Simulation summary

| Compound | Symmetry | Functional | Volume [Å^3/atom] |
|---|---|---|---|
| Cu2Al2S2TeSe | P1, No. 1 | DFT (LDA) | 20.6 |